Computed values

Task: estimate the r2SCAN+rVV10 result for the reaction Ru(dmbd)(CO)3 → Ru(dmbd)(CO)2* + CO (Ru(dmbd)(CO)3 = tricarbonyl(2,3-dimethylbutadiene)ruthenium) on chlorinated monoclinic HfO2(-111), with 2.3 terminal Cl and 6.9 bridging Cl per nm² (1.31 nm² cell) (remark: includes the strain of a crowded layer).
Answer: d_TS(Ru–Cl) of the bond formed in the reaction 2.97 Å, Ru–C separation at the saddle point for the bond that breaks 2.68 Å, lower bound on the saddle-point imaginary frequency 99 1/cm and zero-point vibrational energy (ZPVE) correction to the transition-state energy vs separated reactants -0.05 eV

Task: estimate the r2SCAN+rVV10 result for the reaction Cl* + RuO4 → RuO4Cl* (bound by one of its O in the place of that Cl) on (101) surface of α-cristobalite SiO2 with an areal chlorine density of 4.9 nm⁻² (simulation cell cross-section 1.63 nm²).
Answer: d_TS(Ru–Cl) of the bond formed in the reaction 2.76 Å, d_TS(O–Si) of the bond formed in the reaction 1.91 Å, Cl–Si separation at the saddle point for the bond that breaks 2.22 Å, lower bound on the saddle-point imaginary frequency 59 1/cm and zero-point vibrational energy (ZPVE) correction to the transition-state energy vs separated reactants 0.01 eV